Relaxed structures from a DFT study of Sb on As's site at the As core of the 90° Shockley partial in GaAs (F-43m)

They can include metastable forms and reference structures, such as a clean host or a free molecule. Learned potentials proposed many of the starting structures, and made any amorphous part.

The defect in the dipole's cell (As287Ga288Sb, charge +2), relaxed in r2SCAN:
576
Lattice="19.6274 -19.6999 0.0151 21.968 19.6999 -0.0305 0 0 16.0337" pbc="T T T"
Ga 22.723 -15.989 0.009
As 15.679 -13.531 0.008
As 22.62 -13.537 0.006
Ga 18 -12.708 0.01
As 10.981 -10.255 0.02
As 17.968 -10.248 0.007
As 24.872 -10.239 0.001
Ga 20.287 -9.432 0.006
As 20.322 -6.973 0.006
As 27.188 -7.003 0.003
Ga 22.639 -6.152 0.004
Ga 29.489 -6.224 0.022
Ga 8.6 -6.127 0.015
Ga 15.701 -6.145 0.002
As 29.532 -3.775 0.016
As 8.509 -3.664 0.017
As 15.824 -3.686 -0.001
As 22.759 -3.691 0.002
Ga 3.816 -2.871 0.009
Ga 18.184 -2.872 0.004
Ga 25.08 -2.864 -0.005
As 18.519 -0.426 0.002
Ga 1.119 0.423 0.007
As 35.441 2.823 0.001
As 21.14 2.873 -0.003
As 14.351 3 -0.003
Ga 23.474 3.71 -0.006
Ga 37.754 3.711 -0.016
Ga 16.642 3.753 -0.002
As 30.601 6.108 0.026
As 16.71 6.185 0.006
As 23.583 6.165 -0.003
Ga 19.006 6.993 -0.002
Ga 25.913 6.976 0.001
Ga 32.94 6.956 -0.002
As 12.133 9.412 -0.01
As 19.025 9.438 0.002
As 25.949 9.438 -0.003
Ga 14.432 10.203 0.026
Ga 21.323 10.265 -0.007
Ga 28.274 10.259 0.008
As 21.284 12.721 -0.012
As 28.249 12.726 -0.008
Ga 16.69 13.463 -0.014
Ga 23.587 13.542 -0.015
As 23.478 16 -0.026
Ga 18.855 16.799 -0.027
As 3.47 -0.416 0.059
Ga 7.897 0.425 0.069
Ga 30.583 3.622 0.078
As 14.406 12.64 0.066
Ga 31.851 -3.127 0.184
Ga 13.897 0.618 0.246
Sb 32.399 -0.602 0.719
Ga 11.623 0.617 1.333
As 34.836 -0.619 1.78
Ga 12.176 -6.064 1.947
As 12.235 -3.576 1.862
Ga 24.319 0.428 1.932
As 10.965 2.935 1.904
As 16.984 -16.816 2.007
Ga 19.287 -15.981 2.011
As 19.17 -13.53 2.01
As 26.043 -13.502 1.991
Ga 14.47 -12.746 2.015
Ga 21.473 -12.709 2.008
As 14.466 -10.263 2.009
As 21.437 -10.256 2.007
As 28.306 -10.258 1.993
Ga 30.616 -9.509 2.005
Ga 9.817 -9.397 2.028
Ga 16.8 -9.435 2.014
Ga 23.738 -9.431 2.008
As 30.607 -7.083 2.011
As 16.839 -6.966 2.019
As 23.765 -6.98 2.008
As 9.829 -6.904 2.015
Ga 19.176 -6.155 2.012
Ga 26.069 -6.174 2.004
As 5.026 -3.674 2.022
As 19.301 -3.693 2.017
As 26.16 -3.717 2.002
Ga 35.126 -3.048 2.013
Ga 21.638 -2.859 2.003
Ga 28.464 -2.928 2.019
Ga 14.671 -2.824 1.983
As 28.751 -0.463 1.974
As 21.961 -0.411 1.983
Ga 17.482 0.428 2.023
Ga 39.287 0.433 1.964
As 4.237 2.875 1.998
As 17.713 2.877 2.004
As 24.634 2.874 1.988
Ga 34.154 3.57 2.013
Ga 20.022 3.705 2.002
Ga 27.008 3.671 2
Ga 6.488 3.763 1.962
Ga 13.212 3.823 1.978
As 27.088 6.14 2
As 34.1 6.072 1.995
As 13.269 6.239 2.006
As 20.128 6.157 2.003
Ga 29.434 6.946 2.037
Ga 8.701 7.014 1.951
Ga 15.577 6.984 2.011
Ga 22.438 6.989 2.002
As 15.583 9.417 2.026
As 22.473 9.446 1.999
As 29.462 9.433 2.012
Ga 17.874 10.24 2.007
Ga 24.788 10.269 1.999
As 17.834 12.688 2.003
As 24.763 12.731 1.993
Ga 20.12 13.524 1.993
Ga 27.08 13.563 1.998
As 20.009 15.979 1.979
Ga 22.29 16.814 1.976
As 21.981 19.273 1.976
Ga 32.899 -6.317 2.122
Ga 7.346 -2.809 2.059
As 15.178 -0.405 2.065
Ga 4.641 0.432 2.056
As 32.867 -3.89 2.236
As 7.029 -0.353 2.198
As 31.687 2.808 2.155
Ga 30.952 0.464 2.577
As 11.758 -0.37 3.669
Ga 11.171 -2.769 3.918
As 38.112 -0.429 3.922
Ga 27.607 0.408 3.926
Ga 35.739 0.421 3.894
Ga 9.857 3.812 3.936
As 9.845 6.237 3.949
As 20.44 -16.821 4.014
Ga 22.727 -15.985 4.015
As 15.678 -13.54 4.013
As 22.616 -13.538 4.013
Ga 17.999 -12.715 4.013
Ga 24.906 -12.715 4.008
As 10.982 -10.262 4.026
As 17.97 -10.257 4.013
As 24.864 -10.272 4.01
Ga 27.159 -9.476 4
Ga 13.304 -9.392 4.005
Ga 20.288 -9.439 4.012
As 20.324 -6.982 4.012
As 27.156 -7.044 4.008
As 13.324 -6.902 3.985
Ga 29.466 -6.335 4.012
Ga 22.636 -6.155 4.009
Ga 15.679 -6.116 4.02
Ga 8.672 -6.019 4.025
As 29.453 -3.919 4.004
As 36.248 -3.779 4.037
As 22.75 -3.699 4.007
As 15.774 -3.646 4.03
As 8.695 -3.507 4.027
Ga 3.791 -2.884 4.015
Ga 18.155 -2.853 4.017
Ga 25.064 -2.879 4.003
As 3.458 -0.426 4.015
As 25.314 -0.423 3.984
Ga 1.134 0.428 3.992
Ga 20.858 0.426 4.016
As 28.141 2.831 4.031
As 14.29 2.882 3.965
As 21.15 2.874 4.003
As 35.425 2.859 3.998
As 7.574 2.993 3.987
Ga 16.588 3.694 4.005
Ga 23.485 3.706 3.995
Ga 37.76 3.704 3.976
As 16.684 6.144 4.014
As 23.595 6.166 4
Ga 32.941 6.945 4.008
Ga 12.138 7.019 4.008
Ga 18.985 6.965 4.006
Ga 25.925 6.988 4.001
As 12.13 9.443 4.012
As 19.014 9.416 4.006
As 25.969 9.458 3.999
Ga 14.443 10.186 4.041
Ga 21.312 10.252 4.003
Ga 28.299 10.297 4.008
As 21.275 12.707 3.997
As 28.306 12.782 3.996
Ga 16.696 13.473 4.021
Ga 23.577 13.531 3.994
As 23.461 15.987 3.983
Ga 18.86 16.815 3.981
As 18.502 -0.408 4.064
Ga 14.06 0.42 4.059
Ga 30.558 3.646 4.146
As 30.589 6.122 4.08
As 14.43 12.612 4.083
Ga 31.664 -3.047 4.232
Ga 8.054 0.609 4.26
As 31.12 -0.643 4.817
Ga 10.322 0.612 5.35
As 28.814 -0.626 5.783
As 34.78 -0.48 5.92
Ga 39.271 0.424 5.93
As 10.944 2.93 5.916
As 16.966 -16.823 6.014
Ga 19.274 -15.99 6.018
As 19.161 -13.537 6.02
As 26.044 -13.499 6.025
Ga 14.509 -12.701 6.018
Ga 21.466 -12.718 6.019
As 21.43 -10.265 6.019
As 28.309 -10.256 6.005
As 14.484 -10.234 6.006
Ga 30.611 -9.482 6.032
Ga 9.817 -9.4 6.029
Ga 16.815 -9.424 6.015
Ga 23.73 -9.442 6.012
As 30.604 -7.053 6.039
As 16.851 -6.964 6.011
As 23.751 -6.994 6.015
As 9.829 -6.908 6.027
Ga 19.184 -6.152 6.014
Ga 26.056 -6.206 6.014
Ga 12.173 -6.063 6.008
As 26.117 -3.761 6.015
As 5.004 -3.699 6.011
As 19.307 -3.695 6.011
As 12.226 -3.571 6.004
Ga 28.414 -3.033 5.992
Ga 21.643 -2.865 6.013
Ga 35.083 -2.944 6.014
Ga 7.316 -2.832 6.013
As 21.958 -0.416 6.019
Ga 4.489 0.436 6.038
Ga 24.277 0.443 6.005
As 4.234 2.887 6.006
As 17.696 2.867 6.012
As 24.611 2.885 6.01
Ga 13.235 3.727 5.975
Ga 20.016 3.693 6.006
Ga 26.969 3.703 6.005
Ga 34.241 3.693 6.037
Ga 6.499 3.766 6.018
As 20.124 6.15 6.009
As 13.258 6.169 5.996
As 27.073 6.163 6.015
As 34.156 6.155 6.01
Ga 8.707 7.009 5.969
Ga 15.559 6.96 6.021
Ga 22.437 6.978 6.004
As 15.579 9.398 6.041
As 22.471 9.436 6.005
As 29.453 9.458 6.024
Ga 17.874 10.218 6.013
Ga 24.786 10.257 6.003
As 17.846 12.663 6.012
As 24.755 12.717 5.996
Ga 20.123 13.527 6.001
Ga 27.071 13.542 5.994
As 20.015 15.985 5.988
Ga 22.296 16.823 5.988
As 21.994 19.284 5.964
Ga 32.901 -6.291 6.089
Ga 14.637 -2.795 6.057
As 6.784 -0.412 6.097
Ga 17.33 0.426 6.068
As 31.911 2.833 6.148
Ga 29.413 6.984 6.054
As 32.869 -3.855 6.162
As 14.931 -0.343 6.195
Ga 32.554 0.452 6.465
As 10.192 -0.398 7.673
Ga 10.829 -2.795 7.919
As 25.481 -0.419 7.941
Ga 27.87 0.422 7.904
Ga 35.934 0.387 7.877
Ga 9.871 3.781 7.933
As 20.438 -16.822 8.022
Ga 22.726 -15.986 8.025
As 15.68 -13.531 8.025
As 22.624 -13.533 8.023
Ga 18 -12.707 8.026
Ga 24.904 -12.674 8.017
As 10.98 -10.254 8.037
As 17.968 -10.248 8.024
As 24.878 -10.233 8.018
Ga 13.313 -9.42 8.015
Ga 20.287 -9.432 8.022
Ga 27.182 -9.435 8.009
As 20.321 -6.973 8.023
As 27.201 -6.989 8.019
As 13.352 -6.945 7.992
Ga 22.638 -6.152 8.021
Ga 29.506 -6.201 8.037
Ga 8.6 -6.126 8.031
Ga 15.7 -6.145 8.019
As 36.233 -3.795 8.001
As 8.51 -3.663 8.033
As 15.823 -3.686 8.017
As 22.755 -3.692 8.02
As 29.563 -3.744 8.03
Ga 3.818 -2.871 8.027
Ga 18.183 -2.872 8.022
Ga 25.074 -2.863 8.013
As 18.516 -0.426 8.022
As 38.236 -0.437 7.959
Ga 1.125 0.425 8.025
Ga 20.84 0.428 8.008
As 35.449 2.824 8.018
As 7.625 2.892 8.001
As 21.138 2.873 8.015
As 28.178 2.859 7.983
As 14.351 2.999 8.013
Ga 16.643 3.75 8.015
Ga 23.47 3.712 8.013
Ga 37.76 3.712 8.001
As 30.598 6.109 8.045
As 9.839 6.21 7.967
As 16.712 6.182 8.023
As 23.581 6.166 8.015
Ga 12.139 6.984 7.997
Ga 19.007 6.991 8.015
Ga 25.91 6.978 8.019
Ga 32.937 6.956 8.014
As 12.134 9.412 8.006
As 19.027 9.436 8.02
As 25.948 9.44 8.014
Ga 14.432 10.205 8.041
Ga 21.324 10.264 8.01
Ga 28.271 10.265 8.026
As 21.287 12.719 8.006
As 28.248 12.73 8.009
Ga 16.692 13.463 8.005
Ga 23.589 13.541 8.003
As 23.481 15.999 7.992
Ga 18.855 16.798 7.992
As 3.474 -0.416 8.077
Ga 7.898 0.426 8.085
Ga 30.584 3.623 8.096
As 14.407 12.643 8.081
Ga 31.875 -3.015 8.223
Ga 13.898 0.617 8.263
As 32.438 -0.625 8.739
Ga 11.623 0.618 9.35
As 34.732 -0.618 9.757
As 12.234 -3.575 9.879
As 10.965 2.935 9.92
As 16.989 -16.815 10.022
Ga 19.291 -15.979 10.027
As 19.171 -13.529 10.026
As 26.044 -13.501 10.007
Ga 14.471 -12.745 10.03
Ga 21.474 -12.708 10.024
As 14.466 -10.262 10.025
As 21.439 -10.255 10.023
As 28.307 -10.256 10.009
Ga 30.616 -9.507 10.02
Ga 9.816 -9.396 10.044
Ga 16.8 -9.435 10.031
Ga 23.74 -9.43 10.024
As 30.606 -7.082 10.026
As 16.839 -6.966 10.036
As 23.767 -6.979 10.023
As 9.829 -6.903 10.032
Ga 19.175 -6.154 10.029
Ga 26.072 -6.173 10.019
Ga 12.176 -6.063 9.964
As 5.027 -3.673 10.04
As 19.3 -3.693 10.036
As 26.161 -3.717 10.016
Ga 35.111 -3.038 10.021
Ga 21.637 -2.859 10.022
Ga 28.465 -2.932 10.027
Ga 14.671 -2.824 10.001
As 28.774 -0.474 9.96
As 21.96 -0.41 10.004
Ga 17.48 0.428 10.043
Ga 24.317 0.43 9.955
Ga 39.291 0.435 9.975
As 4.238 2.876 10.015
As 17.713 2.876 10.023
As 24.632 2.875 10.005
Ga 34.156 3.572 10.02
Ga 20.021 3.705 10.021
Ga 27.006 3.673 10.014
Ga 6.489 3.764 9.979
Ga 13.212 3.823 9.995
As 27.086 6.142 10.016
As 34.101 6.073 10.009
As 13.269 6.238 10.022
As 20.128 6.157 10.021
Ga 8.702 7.015 9.967
Ga 15.578 6.981 10.026
Ga 22.437 6.989 10.02
As 15.584 9.414 10.038
As 22.474 9.446 10.017
As 29.46 9.437 10.027
Ga 17.874 10.24 10.024
Ga 24.788 10.27 10.017
As 17.836 12.688 10.021
As 24.764 12.731 10.011
Ga 20.122 13.523 10.01
Ga 27.081 13.564 10.016
As 20.011 15.977 9.996
Ga 22.292 16.814 9.993
As 21.983 19.273 9.99
Ga 32.893 -6.307 10.127
Ga 7.347 -2.809 10.076
As 15.176 -0.405 10.084
Ga 4.644 0.433 10.073
As 31.704 2.774 10.144
Ga 29.432 6.952 10.051
As 32.859 -3.876 10.244
As 7.032 -0.352 10.215
Ga 31.02 0.398 10.447
As 11.757 -0.37 11.687
Ga 11.17 -2.769 11.935
As 38.102 -0.43 11.919
Ga 27.646 0.404 11.927
Ga 35.721 0.416 11.886
As 20.441 -16.821 12.031
Ga 22.728 -15.984 12.032
As 15.678 -13.54 12.029
As 22.616 -13.538 12.029
Ga 17.999 -12.715 12.029
Ga 24.906 -12.715 12.025
As 10.982 -10.262 12.041
As 17.971 -10.257 12.029
As 24.864 -10.272 12.026
Ga 27.159 -9.476 12.017
Ga 13.305 -9.392 12.021
Ga 20.289 -9.438 12.028
As 20.325 -6.981 12.028
As 27.157 -7.044 12.023
As 13.324 -6.902 12.002
Ga 29.467 -6.336 12.029
Ga 22.638 -6.153 12.025
Ga 15.68 -6.115 12.037
Ga 8.672 -6.02 12.042
As 29.457 -3.92 12.014
As 36.24 -3.768 12.046
As 22.755 -3.697 12.022
As 15.773 -3.646 12.048
As 8.694 -3.508 12.045
Ga 3.791 -2.883 12.032
Ga 18.155 -2.853 12.035
Ga 25.07 -2.875 12.017
As 3.461 -0.426 12.03
As 25.342 -0.421 11.993
Ga 1.138 0.429 12.005
Ga 20.86 0.426 12.035
As 28.147 2.831 12.039
As 14.29 2.883 11.982
As 21.15 2.874 12.021
As 35.424 2.858 12.004
As 7.574 2.993 12.004
Ga 16.588 3.695 12.022
Ga 23.485 3.706 12.013
Ga 37.76 3.703 11.989
Ga 9.857 3.811 11.952
As 16.683 6.145 12.031
As 9.845 6.237 11.965
As 23.595 6.166 12.017
Ga 32.941 6.945 12.021
Ga 12.138 7.02 12.023
Ga 18.985 6.966 12.024
Ga 25.926 6.988 12.018
As 12.129 9.443 12.028
As 19.014 9.416 12.024
As 25.97 9.458 12.017
Ga 14.443 10.185 12.05
Ga 21.312 10.252 12.021
Ga 28.3 10.297 12.025
As 21.276 12.707 12.015
As 28.306 12.782 12.014
Ga 16.693 13.481 12.033
Ga 23.577 13.53 12.011
As 23.462 15.986 12
Ga 18.857 16.816 11.992
As 18.503 -0.408 12.083
Ga 14.059 0.421 12.077
Ga 30.563 3.635 12.127
As 30.592 6.114 12.079
As 14.43 12.61 12.083
Ga 31.671 -3.053 12.244
Ga 8.054 0.61 12.278
As 31.151 -0.643 12.746
Ga 10.323 0.612 13.37
As 28.862 -0.622 13.784
As 34.794 -0.471 13.927
Ga 39.27 0.426 13.932
As 10.944 2.93 13.933
As 16.963 -16.822 14.029
Ga 19.273 -15.99 14.033
As 19.16 -13.537 14.037
As 26.043 -13.501 14.041
Ga 14.513 -12.697 14.033
Ga 21.466 -12.718 14.036
As 21.43 -10.264 14.035
As 28.307 -10.259 14.022
As 14.487 -10.23 14.023
Ga 30.609 -9.486 14.048
Ga 9.818 -9.402 14.046
Ga 16.817 -9.422 14.031
Ga 23.73 -9.442 14.028
As 16.853 -6.962 14.028
As 23.753 -6.993 14.031
As 9.829 -6.909 14.044
Ga 19.186 -6.151 14.03
Ga 26.058 -6.203 14.029
Ga 12.173 -6.064 14.025
As 26.125 -3.756 14.029
As 5.004 -3.7 14.029
As 19.31 -3.694 14.028
As 12.226 -3.571 14.021
Ga 28.426 -3.028 14.001
Ga 21.647 -2.863 14.028
Ga 35.075 -2.942 14.029
Ga 7.316 -2.833 14.03
As 21.971 -0.416 14.033
Ga 24.295 0.44 14.014
As 4.233 2.886 14.023
As 17.696 2.868 14.03
As 24.616 2.884 14.025
Ga 13.235 3.729 13.992
Ga 20.016 3.694 14.023
Ga 26.974 3.7 14.015
Ga 34.247 3.704 14.045
Ga 6.498 3.764 14.035
As 13.258 6.171 14.013
As 20.124 6.15 14.027
As 27.076 6.16 14.029
As 34.161 6.163 14.025
Ga 8.706 7.007 13.985
Ga 15.558 6.963 14.037
Ga 22.437 6.979 14.021
As 22.471 9.437 14.023
As 29.456 9.45 14.037
Ga 17.872 10.222 14.028
Ga 24.787 10.256 14.021
As 17.843 12.667 14.024
As 24.755 12.717 14.014
Ga 20.121 13.528 14.016
Ga 27.071 13.541 14.012
As 20.012 15.986 14.001
Ga 22.294 16.823 14.002
As 21.994 19.284 13.972
As 30.601 -7.059 14.056
Ga 32.905 -6.316 14.094
Ga 14.637 -2.794 14.074
As 6.783 -0.412 14.114
Ga 4.488 0.436 14.055
Ga 17.329 0.427 14.085
As 31.906 2.875 14.132
Ga 29.419 6.973 14.062
As 15.577 9.402 14.055
As 32.874 -3.891 14.159
As 14.931 -0.342 14.213
Ga 32.562 0.512 14.351
As 10.19 -0.399 15.692
Ga 10.828 -2.796 15.936
Ga 27.892 0.423 15.922
Ga 35.959 0.392 15.89
As 20.434 -16.823 16.039
Ga 24.901 -12.679 16.034
Ga 13.314 -9.42 16.032
Ga 27.175 -9.446 16.026
As 13.353 -6.945 16.009
As 36.231 -3.794 16.014
As 25.497 -0.421 15.955
As 38.254 -0.435 15.966
Ga 20.845 0.427 16.02
As 7.625 2.891 16.018
As 28.182 2.86 15.998
Ga 9.871 3.781 15.951
As 9.839 6.209 15.984
Ga 12.139 6.984 16.015
